Calculated properties

wadsleyite (dimagnesium silicate) was studied in PBEsol (remark: doubtful), where its hole effective mass (harmonic mean over directions) equals 2.268 mₑ.

Within PBE, Ba₂ZrTiO₆ (barium zirconium titanium oxide) (Amm2) (remark: doubtful) is found to have a hole effective mass (harmonic mean over directions) of 1.465 mₑ.

A 2D sheet of HfSn₂S₃Se₃ was studied in LDA, where its hole effective mass (harmonic mean over directions) equals 0.208 mₑ.

TiSiC₂ (Cm) (fixed HfSiC₂ cell) was studied in PBEsol, where its hole effective mass (harmonic mean over directions) equals 1.622 mₑ.

Within r²SCAN, Y₃Au₃Sb₄ (yttrium gold antimonide) (I4̄3d) (-1.2% biaxial strain parallel to (001)) is found to have a hole effective mass (harmonic mean over directions) of 0.794 mₑ, a strain energy of 3.491 meV atom⁻¹ and an avg. in-plane stress (+ = tension) of -1.921 GPa.

Within PBE+D3(BJ), Sn₃S₅Se (P3m1) (at 1 GPa) is found to have a hole effective mass (harmonic mean over directions) of 0.610 mₑ.

ordered Ge₀.₃₁₂₅Si₀.₆₈₇₅ (Pm) (+0.5% biaxial strain parallel to (001)) was studied in GLLB-SC, where its hole effective mass (harmonic mean over directions) equals 0.184 mₑ.

Within PBE, zinc metagermanate (ZnGeO₃) (C2/c) (uniaxially strained by +2.4% along [001]) (remark: doubtful) is found to have a hole effective mass (harmonic mean over directions) of 4.829 mₑ.

KSe₃Cl (R3m) was studied in LDA (remark: doubtful), where its hole effective mass (harmonic mean over directions) equals 1.624 mₑ.

AsSb₃STe₅ (R3m) was studied in PBE+D3(BJ), where its hole effective mass (harmonic mean over directions) equals 0.147 mₑ.

YSi2TaO8 (I-4m2) was studied in r²SCAN, where its hole effective mass (harmonic mean over directions) equals 2.485 mₑ.

ZnSnO3 (C2/m) (+2% uniaxial strain along [010]) was studied in PBE (remark: doubtful), where its hole effective mass (harmonic mean over directions) equals 2.886 mₑ.